First-principles data

We ran r²SCAN with semicore states on an In atom (bonded to 6 O at 2.09 to 2.40 Å) in amorphous indium-zinc oxide (1:3 In:Zn) (melt-quench model no. 1, without defects) (remark: such values missed their lab check, which had only other elements; a learned potential made the glass) and found that its quadrupole coupling C_Q of ¹¹⁵In is 302 MHz. We ran LAK on r²SCAN geometries on an In atom (bonded to 6 O; 3.50 Å from the defect) at an O vacancy (charge 0; the missing O was bonded to 1 In, 2 Ga and 1 Zn; nearest metals Ga at 1.5 Å, Zn at 1.7 Å, Ga at 2.4 Å, In at 2.5 Å and In at 3.5 Å) in a-InGaZnO4 model prepared by cooling at 270 K/ps (remark: such values missed their lab check, which had only other elements; a learned potential made the glass) and found that its quadrupole coupling C_Q of ¹¹⁵In is 134 MHz. When an In atom (bonded to 5 O; 2.66 Å from the defect) at interstitial H (charge -1; as a hydroxyl; nearest metals Zn at 2.5 Å, Ga at 2.5 Å, In at 2.7 Å, Ga at 2.8 Å and Ga at 2.8 Å) in amorphous In-Ga-Zn-O (In:Ga:Zn = 2:2:1) is calculated with LAK on r²SCAN geometries (remark: such values missed their lab check, which had only other elements; a learned potential made the glass; metals trap two of the electrons, and in HSE06 such forms are almost never as stable as charge +1), the quadrupole coupling C_Q of ¹¹⁵In is 264 MHz. When an In atom (bonded to 4 O; to 5 O without the defect; 2.49 Å from the defect) at an O vacancy (charge +2; the missing O was bonded to 4 In; nearest metals In at 2.1 Å, In at 2.4 Å, In at 2.5 Å, In at 2.6 Å and Zn at 3.7 Å) in amorphous In-Ga-Zn oxide (In:Ga:Zn = 5:1:3) is calculated with LAK on r²SCAN geometries (remark: such values missed their lab check, which had only other elements; a learned potential made the glass), the quadrupole coupling C_Q of ¹¹⁵In is 305 MHz. When an In atom (bonded to 4 O; 3.33 Å from the defect) at an O vacancy holding two H (charge +2; as one H on metal and a hydroxyl; the missing O was bonded to 2 In and 2 Zn; nearest metals Zn at 2.0 Å, In at 2.1 Å, In at 2.6 Å, Zn at 3.0 Å and Zn at 3.0 Å) in amorphous indium-zinc oxide (1:2 In:Zn) is calculated with HSE06 on r²SCAN geometries (remark: such values missed their lab check, which had only other elements; a learned potential made the glass), the quadrupole coupling C_Q of ¹¹⁵In is -154 MHz. We ran LAK on r²SCAN geometries on an In atom (bonded to 5 O at 2.07 to 2.32 Å) (the lower in coupling of 2 such) in amorphous In2O3 (melt-quench model no. 2, without defects) (remark: such values missed their lab check, which had only other elements; a learned potential made the glass) and found that its quadrupole coupling C_Q of ¹¹⁵In is -221 MHz. When an In atom (bonded to 5 O at 2.05 to 2.29 Å) in amorphous In-Ga-Zn-O (In:Ga:Zn = 2:1:2) (melt-quench model no. 1, without defects) is calculated with HSE06 on r²SCAN geometries (remark: such values missed their lab check, which had only other elements; a learned potential made the glass), the quadrupole coupling C_Q of ¹¹⁵In is -175 MHz. When an In atom (bonded to 6 O at 2.03 to 2.46 Å) in amorphous In-Ga-Zn-O (In:Ga:Zn = 3:1:1) (melt-quench model no. 1, without defects) is calculated with HSE06 on r²SCAN geometries (remark: such values missed their lab check, which had only other elements; a learned potential made the glass; the sign means little, as η is near 1), the quadrupole coupling C_Q of ¹¹⁵In is -317 MHz. When an In atom (bonded to 4 O; 3.94 Å from the defect) at an O vacancy holding two H (charge +2; as one H on metal and a hydroxyl; the missing O was bonded to 2 In and 1 Ga; nearest metals Ga at 1.7 Å, In at 2.1 Å, Zn at 3.2 Å, In at 3.3 Å and Zn at 3.4 Å) in amorphous In-Ga-Zn oxide (In:Ga:Zn = 5:1:6) is calculated with r2SCAN (remark: such values missed their lab check, which had only other elements; a learned potential made the glass), the quadrupole coupling C_Q of ¹¹⁵In is 177 MHz and the field-gradient asymmetry η is 0.79. When an In atom (bonded to 5 O; 3.84 Å from the defect) at an O vacancy (charge +2; the missing O was bonded to 1 In and 3 Ga; nearest metals In at 2.0 Å, Ga at 2.3 Å, Ga at 2.5 Å, Ga at 2.6 Å and Ga at 2.9 Å) in amorphous indium-gallium oxide (1:1 In:Ga) is calculated with LAK on r²SCAN geometries (remark: such values missed their lab check, which had only other elements; a learned potential made the glass), the quadrupole coupling C_Q of ¹¹⁵In is 261 MHz. We ran LAK on r²SCAN geometries on an In atom (bonded to 5 O; 2.94 Å from the defect) at an O vacancy (charge 0; the missing O was bonded to 1 Ga and 3 Zn; nearest metals Ga at 1.4 Å, Zn at 1.7 Å, Zn at 2.0 Å, Zn at 2.2 Å and In at 2.9 Å) in amorphous In-Ga-Zn-O (In:Ga:Zn = 1:1:2) (remark: such values missed their lab check, which had only other elements; a learned potential made the glass) and found that its quadrupole coupling C_Q of ¹¹⁵In is 278 MHz. We ran r2SCAN on an In atom (bonded to 4 O and 1 H; to 5 O without the defect; 1.80 Å from the defect) at an O vacancy holding two H (charge +2; as one H on metal and a hydroxyl; the missing O was bonded to 1 In, 1 Ga and 2 Zn; nearest metals In at 1.8 Å, Zn at 2.0 Å, Zn at 2.2 Å, Ga at 2.4 Å and Zn at 3.6 Å) in amorphous In-Ga-Zn-O (In:Ga:Zn = 2:1:1) (remark: such values missed their lab check, which had only other elements; a learned potential made the glass) and found that its quadrupole coupling C_Q of ¹¹⁵In is 106 MHz and its field-gradient asymmetry η is 0.64. We ran LAK on r²SCAN geometries on an In atom (bonded to 6 O; 3.92 Å from the defect) at an O vacancy holding one H (charge -1; as H on metal; the missing O was bonded to 1 In and 3 Zn; nearest metals Zn at 1.6 Å, Zn at 1.8 Å, In at 2.0 Å, Zn at 2.1 Å and Zn at 3.5 Å) in amorphous In-Ga-Zn-O (In:Ga:Zn = 1:1:4) (remark: such values missed their lab check, which had only other elements; a learned potential made the glass; it may ionize in a larger cell; metals trap two of the electrons, and in HSE06 such forms are almost never as stable as charge +1) and found that its quadrupole coupling C_Q of ¹¹⁵In is 90 MHz. We ran LAK on r²SCAN geometries on an In atom (bonded to 6 O; to 5 O without the defect; 3.02 Å from the defect) at an O vacancy (charge +2; the missing O was bonded to 2 In and 1 Zn; nearest metals In at 1.9 Å, Zn at 2.0 Å, In at 2.2 Å, In at 3.0 Å and In at 3.2 Å) in amorphous indium-zinc oxide (5:1 In:Zn) (remark: such values missed their lab check, which had only other elements; a learned potential made the glass; the structure isn't a minimum in HSE06; the sign means little, as η is near 1) and found that its quadrupole coupling C_Q of ¹¹⁵In is -211 MHz. We ran r2SCAN on an In atom (bonded to 5 O; 3.95 Å from the defect) at an O vacancy (charge 0; the missing O was bonded to 1 In, 1 Ga and 1 Zn; nearest metals In at 1.4 Å, Zn at 1.9 Å, Zn at 2.7 Å, Ga at 3.1 Å and In at 3.4 Å) in amorphous In-Ga-Zn-O (In:Ga:Zn = 4:2:3) (remark: such values missed their lab check, which had only other elements; a learned potential made the glass) and found that its quadrupole coupling C_Q of ¹¹⁵In is 146 MHz and its field-gradient asymmetry η is 0.37. When an In atom (bonded to 6 O; 2.74 Å from the defect) at interstitial H (charge +1; as a hydroxyl; nearest metals Zn at 2.3 Å, In at 2.6 Å, In at 2.7 Å, In at 2.8 Å and In at 2.8 Å) in amorphous indium-zinc oxide (2:1 In:Zn) is calculated with LAK on r²SCAN geometries (remark: such values missed their lab check, which had only other elements; a learned potential made the glass; the sign means little, as η is near 1), the quadrupole coupling C_Q of ¹¹⁵In is -211 MHz. When an In atom (bonded to 6 O at 2.12 to 2.25 Å) in amorphous In-Ga-Zn-O (In:Ga:Zn = 3:1:2) (melt-quench model no. 5, without defects) is calculated with HSE06 on r²SCAN geometries (remark: such values missed their lab check, which had only other elements; a learned potential made the glass), the quadrupole coupling C_Q of ¹¹⁵In is -183 MHz. We ran r²SCAN with semicore states on an In atom (bonded to 6 O at 2.14 to 2.27 Å) in amorphous In-Ga-Zn oxide (In:Ga:Zn = 10:1:1) (defect-free, quenched sample 4) (remark: such values missed their lab check, which had only other elements; a learned potential made the glass) and found that its quadrupole coupling C_Q of ¹¹⁵In is 184 MHz. When an In atom (bonded to 6 O; 3.87 Å from the defect) at interstitial H (charge -1; as H on metal; nearest metals In at 1.8 Å, In at 1.9 Å, Ga at 3.1 Å, In at 3.2 Å and In at 3.4 Å) in amorphous indium-gallium oxide (3:1 In:Ga) is calculated with LAK on r²SCAN geometries (remark: such values missed their lab check, which had only other elements; a learned potential made the glass; usually not the lowest form at this charge; includes a lasting rearrangement of the glass), the quadrupole coupling C_Q of ¹¹⁵In is -96 MHz. We ran HSE06 on r²SCAN geometries on an In atom (bonded to 4 O; 3.06 Å from the defect) at an O vacancy holding one H (charge +1; as H on metal; the missing O was bonded to 3 In and 1 Ga; nearest metals In at 2.1 Å, Ga at 2.2 Å, In at 2.3 Å, In at 2.7 Å and Zn at 3.0 Å) in amorphous In-Ga-Zn-O (In:Ga:Zn = 4:1:1) (remark: such values missed their lab check, which had only other elements; a learned potential made the glass) and found that its quadrupole coupling C_Q of ¹¹⁵In is 97 MHz. When an In atom (bonded to 5 O; 3.35 Å from the defect) at an O vacancy (charge 0; the missing O was bonded to 1 In, 1 Ga and 1 Zn; nearest metals Ga at 1.4 Å, Zn at 2.0 Å, In at 2.0 Å, In at 3.3 Å and Zn at 3.4 Å) in amorphous In-Ga-Zn oxide (In:Ga:Zn = 2:3:1) is calculated with r2SCAN (remark: such values missed their lab check, which had only other elements; a learned potential made the glass), the quadrupole coupling C_Q of ¹¹⁵In is -197 MHz and the field-gradient asymmetry η is 0.28.